ωB97M-V/SMD//B3LYP-D4 predicts that HF-induced splitting of Ge(OH)3-OGe(OH)3 (GeO2 model cluster) at its Ge–O bond with H3O⁺ as co-reactant under aqueous conditions (1 M pre-complexed etchant, +3 explicit H2O, associative route) (remark: this method missed its lab check; in ωB97M-V/SMD it lies below a neighboring minimum, so is no barrier from that side) has a relative Gibbs energy of TS2 (hydrogen transfer, 25 °C, separated reactants as zero) of 15.4 kJ/mol. ωB97M-V/C-PCM//B3LYP-D4 predicts that aqueous Ge–H oxidation of germanium, modeled as a Ge(GeH3)2F-H cluster, with peracetic acid as the oxidant (3 additional explicit water molecules, 1 M etchant, stepwise oxidation) (remark: this method missed its lab check; probably too high, as this functional overestimates saddles with a long O-O bond) has a Gibbs energy of the second transition state relative to the separated reactants (Ge-O forms, H-O forms, Ge-H breaks, Ge-O breaks and O-O breaks, 25 °C) of 130.9 kJ/mol. ωB97M-V/SMD//B3LYP-D4 predicts that H3O⁺-assisted hydrolytic P–F bond scission in aqueous [PH(O)2–F]⁻ (3 additional explicit H₂O, etchant at 1 mol L⁻¹, associative reaction path) (remark: this method missed its lab check; in ωB97M-V/SMD it lies below a neighboring minimum, so is no barrier from that side; probably too high, as the hydronium must stay beside the bond) has a relative Gibbs energy of TS2 (hydrogen transfer, 25 °C, separated reactants as zero) of 74.9 kJ/mol. ωB97M-V/SMD//B3LYP-D4 predicts that Ge-H oxidation of the Ge model cluster Ge(GeH3)(OH)2-H by HO2⁻(aq) (3 additional explicit water molecules, 1 M etchant, stepwise oxidation) (remark: this method missed its lab check; probably too high, as this functional overestimates saddles with a long O-O bond) has a ΔG‡ of TS2 measured from the separated reactants at 25 °C (H–O formation with Ge–H and O–O scission) of 106.5 kJ/mol. ωB97M-V/C-PCM//B3LYP-D4 gives the aqueous cleavage of the Ge-H bond of GeH(GeH3)2-H (a cluster model of germanium) by OH⁻ (2 further explicit waters, etchant at 1 mol/L, associative path) (remark: this method missed its lab check; no saddle was found, so a constrained structure stands in for it) a ΔG(isolated reactants → transition state 2) for cleavage of the Ge–H bond at 25 °C of 111.9 kJ/mol. LC-ωPBE-D3(BJ)/SMD//B3LYP-D4 gives the aqueous cleavage of the Si-O bond of Si(CH3)(OH)2-OSiH3 (a cluster model of a low-k organosilicate) by HF with acetic acid (1 M pre-complexed etchant, +3 explicit H2O, associative route) (remark: this method missed its lab check; in ωB97M-V/SMD it lies below a neighboring minimum, so is no barrier from that side) a relative Gibbs energy of TS2 (hydrogen transfer, 25 °C, separated reactants as zero) of 49.6 kJ/mol. PBE0-D3(BJ)/SMD//B3LYP-D4 gives Si–N scission by OH⁻(aq) at Si(OH)2-NH in cyclo-Si(OH)2NH(SiH2NH) (Si3N4 cluster model) (3 additional explicit H₂O, etchant at 1 mol L⁻¹, associative reaction path) (remark: this method missed its lab check; in ωB97M-V/SMD it lies below a neighboring minimum, so is no barrier from that side) a G_rel of the second TS (Si–N bond rupture with 2 H transfers, 25 °C, isolated reactants = 0) of -6.8 kJ/mol. PBE0-D3(BJ)/SMD//B3LYP-D4 predicts that the aqueous cleavage of the Si-Sb bond of SiH2(OH)-SbH2 (a cluster model of antimony-doped silicon) by OH⁻ (3 additional explicit H₂O, etchant at 1 mol L⁻¹, associative reaction path) (remark: this method missed its lab check; in ωB97M-V/SMD it lies below a neighboring minimum, so is no barrier from that side) has a ΔG(isolated reactants → transition state 2) for cleavage of the Si–Sb bond at 25 °C of 6.5 kJ/mol.